Simulation summary

monoclinic SnCSi6 in Cm by HSE06 hybrid DFT (remark: doubtful: the cell and its end members may not have kept one structure) → alloy formation enthalpy from the Cm parent compounds SnSi3 and CSi3 178.3 meV atom⁻¹